First-principles data

InGa3P2Sb2 [R3m, #160] (applied [11-20]–[1-100] shear of +4.5%) was studied in DFT (r2SCAN), where its lowest optical phonon at the zone centre (negative if imaginary) equals 31.68 cm⁻¹.

SnB2ZrS3O3 [P1] (on the lattice of PbB2ZrS3O3) was studied in DFT (PBEsol), where its lowest optical phonon at the zone centre (negative if imaginary) equals 62.52 cm⁻¹, its mean electronic relative permittivity equals 6.410 and its long-wavelength refractive index (mean over directions) equals 2.532.